According to r2SCAN+rVV10, the etch step (*O)SiCl3 + HCl(g) + H2O(g) → *OH + H2O(g) + SiCl4(g) (HCl breaking the last Si-O back bond, with H2O as the proton's relay; once the site has reacted with 1 HCl) on α-quartz SiO2(0001) with 9.7 geminal silanols per nm² (1.44 nm² cell) has a position of the slab's highest filled level prior to reaction, with the vacuum level set to zero of -8.04 eV, a pre-reaction lowest unoccupied energy level of the slab with respect to vacuum of -1.72 eV, a highest occupied eigenvalue of the reacted slab, referenced to the vacuum level, with no gas-phase products present of -8.14 eV and a position of the slab's lowest empty electronic level after the step and loss of any gaseous product (vacuum level set to zero) of -1.89 eV.
According to r2SCAN+rVV10, the etch step (*O)(*Si)(*SiH)SiH + H(g) → (*Si)(*SiH)SiH2 + *O• (H• breaking the Si-O back bond, from the Si side; O inserted in one of its back bonds) on silicon (100) surface in the 2×1 reconstruction with one hydrogen atom at each end of every dimer (1.18 nm² cell) (remark: its k-points omit Γ, so the gap may be too wide) has a position of the slab's highest filled level prior to reaction, with the vacuum level set to zero of -5.35 eV and a pre-reaction lowest unoccupied energy level of the slab with respect to vacuum of -3.49 eV.
According to r2SCAN+rVV10, the etch step *NH + HF(g) → F (on 1 Si) + *NH-H (HF splitting its H-F bond; once the site has reacted with 1 HF) on β-Si$_{3}$N$_{4}$(0001) surface without terminating groups (1.50 nm² cell) (remark: the surface is metastable, as it has a lower form) has a position of the slab's highest filled level prior to reaction, with the vacuum level set to zero of -6.19 eV, a pre-reaction lowest unoccupied energy level of the slab with respect to vacuum of -3.39 eV and a change in outward dipole moment per cell from the initial surface to the adsorbed products of -0.05 e Å.
According to r2SCAN+rVV10, an inhibitor layer of iodoethane (bound by EtI → C2H5* + I*) on amorphous HfO2 with 6.7 OH per nm² (1.19 nm² cell, 0.8 molecules per nm²) (remark: one patch of a glass that a learned potential made) has a HOMO level of the slab relative to vacuum of -5.60 eV and a LUMO energy of the slab relative to the vacuum level of -1.94 eV.